Simulation summary

[LDA] hexagonal ordered NaMg0.5Cd0.5 in P6_3/mmc: formation energy per atom = 0.0 eV atom⁻¹
[MACE-MPA-0 (machine-learned potential)] orthorhombic VHf2NbC4 in Pmmm, -3% isotropic strain within the (001) plane: strain energy = 39.24 meV per atom, average in-plane stress (tensile positive) = -19.11 GPa
[LDA] orthorhombic Ni3Cu3Sn2 in Pmm2, -1.2% isotropic strain within the (001) plane: lattice parameter a = 4.144 Å, lattice parameter b = 5.230 Å, c-axis lattice parameter = 4.627 Å, crystal density = 10.00 g/cm^3, average nearest-neighbour interatomic distance = 2.530 Å, shortest center-to-vertex distance in the Ni coordination polyhedron = 2.528 Å
[PET-OMat-S+D3(BJ) (machine-learned potential)] 2H-tungsten diselenide, (0001) plane strained biaxially by -3.6%, remaining dimensions unchanged: softest optical mode frequency at q = 0 (negative if unstable) = 26.08 cm^-1
[LAK] orthorhombic In3Sn2 in Fmmm, +2.4% isotropic strain within the (001) plane: electronic density of states near the Fermi level (within about 0.2 eV) = 0.453 states/eV per atom
[PET-OMat-S (machine-learned potential)] orthorhombic Hg5S2Se2Te in C222: compression modulus = 42 GPa
[PBE] monoclinic CdSnO3 (cadmium metastannate) in C2/m (remark: doubtful): harmonic mean of the directional hole effective masses = 1.975 m₀
[revPBE] PbSnHf2O6 in P4/mmm: formation energy per atom = -2.5 eV atom⁻¹
[PBE+D3(BJ)] trigonal HfZrS3Se in P3m1, +1.2% isotropic strain within the (0001) plane: strain energy = 2.973 meV per atom, average in-plane stress (tensile positive) = 1.817 GPa
[PBE] orthorhombic ordered Sn0.125Si0.375Ge0.5 in Amm2, -2% isotropic strain within the (010) plane: longest Ge bond length in the first coordination shell = 2.599 Å, relative change in the (010) interplanar spacing = 1.075 %
[r2SCAN+rVV10] Pd3IrPt2Ge3 in Pm, +3% biaxial strain in the (010) plane, other dimensions held: electronic density of states near the Fermi level (within about 0.2 eV) = 0.310 states/eV per atom
[rev-vdW-DF2] hexagonal WReS4 in P-6m2, external pressure of 2 GPa: computed band-gap energy = 0.0 eV